## ruthenium diselenide (P21/m)
r²SCAN with spin–orbit coupling results
valence-band spin splitting: 0.00 meV
valence-band spin-splitting coefficient α: 0.00 eV Å
conduction-electron spin splitting: 0.00 meV
conduction-band spin-splitting coefficient α: 0.00 eV Å

## Ba2Sn3Sb6 (Pnma)
r²SCAN with spin–orbit coupling results
valence-band spin splitting: 0.00 meV
valence-band spin-splitting coefficient α: 0.00 eV Å
conduction-electron spin splitting: 0.00 meV
conduction-band spin-splitting coefficient α: 0.00 eV Å